Calculated properties

O8Si2TiW in Imm2, orthorhombic was studied in HISS (remark: doubtful: the cell and its end members may not have kept one structure), where its ΔH_mix relative to WSiO4 (I41md) and TiSiO4 (I41md) equals -59.38 meV atom⁻¹.